## a free-standing (211) film of 5 cation layers cut from antipolar orthorhombic (Pbca) ZrO2, indexed on a 10.1 × 5.3 × 5.1 Å cell, at +3% biaxial strain, bare
r2SCAN+rVV10 results
remark: not checked against measurements; the k-mesh can miss a band edge
IP (average of both sides): 6.95 eV
average electron affinity (EA) of the top and bottom surfaces: 2.67 eV
computed band-gap energy (counting any surface states): 4.3 eV

## a free-standing (001) film of 4 cation layers cut from polar orthorhombic (Pca21) Hf0.5Zr0.5O2, polar axis c, Hf and Zr in alternate planes, with 2 × (O replaced by 2 F) on each face per 26 Å² cell, faces named by its polarization as cut
r2SCAN+rVV10 results
remark: not checked against measurements; the film left that phase as it relaxed, and what it became depends on the search; the k-mesh can miss a band edge
IP of the P+ surface: 7.85 eV
IP on the negative side of the polarization: 7.85 eV
E_vac − E_CBM at the positive polar face: 3.26 eV
P− surface electron affinity: 3.26 eV
computed band-gap energy (counting any surface states): 4.6 eV